Calculated properties

r2SCAN+rVV10 predicts that NaTl3Se4 (space group P4/mcc) has a ρ of 7.34 g/cc, a ΔE vs. competing phases of 9 meV per atom and a crystal binding energy relative to isolated atoms of 2.89 eV atom⁻¹. HSE06 with spin-orbit coupling predicts that Ag3Sn2Ge3P6 (space group I-43m) has an Eg,dir − Eg (HSE06+SOC) of 0.04 eV and a HSE06 energy gap without minus with spin-orbit interaction of 0.01 eV. r2SCAN gives an oxygen interstitial defect (Oᵢ) in Fe₇Ni₂ (space group P3̄m1, no. 164) (remark: with a doubt in its output) a binding energy of a single interstitial O atom of 0.59 eV. r2SCAN gives AlFeMn (space group P3̄m1, no. 164) (NM calculation) a ρ of 6.86 g/cc, a crystal binding energy relative to isolated atoms of 3.65 eV atom⁻¹ and a total density of states (TDOS) at EF of 0.754 per eV per atom. r2SCAN+rVV10 gives a (102̄)-oriented BiS₆Sb₃ surface (space group P2₁/m, no. 11) a surface energy σ of 0.30 J/m². r2SCAN predicts that CaGdZn₄ (space group Imm2, no. 44) has an average volume per atom of 20.4 Å^3/atom. r2SCAN predicts that Al₇Cu₅Pu (space group Imm2, no. 44) has an average energy of a set of vacancies of 1.20 eV. r2SCAN predicts that a (101)-oriented Bi₂Ce₃S surface (space group Immm, no. 71) has a surface energy σ of 0.77 J/m².